Crystal	Space group	Method	Elastic constant (C44) [GPa]	Elastic constant (C55) [GPa]	Elastic constant (C66) [GPa]	Elastic constant (C15) [GPa]	Elastic constant (C25) [GPa]	Elastic constant (C35) [GPa]
HfNbCoSi2	C2/m	r2SCAN	131	121	130	8.2	-1.1	8.3